Simulation summary

compound  case  theory  remark  result
W_3/SiO2(101) (α-cristobalite, 2.4 OSiMe3 nm⁻², 2.4 OH nm⁻²)  most favorable lying-down configuration  r2SCAN+rVV10  may include a change of the surface itself; an atom lies within the surface; the flat form isn't level  shortest W-W distance within the cluster 2.23 Å; shortest distance to a surface H atom 2.29 Å; net Bader charge on the cluster 0.35 e; net Hirshfeld spin moment on the cluster 0.0 μB; adhesion energy against the free cluster frozen in this shape (positive if bound) 1.84 eV
adsorbed tungsten cluster of 6 atoms on clean RuAl(110)  lowest-energy 3D or upright configuration  DFT-PBEsol  -  shortest W-W distance within the cluster 2.39 Å; shortest distance to a surface Ru atom 2.42 Å; net Bader charge on the cluster 0.04 e; net Hirshfeld spin moment on the cluster 0.0 μB; adhesion energy against the free cluster frozen in this shape (positive if bound) 19.28 eV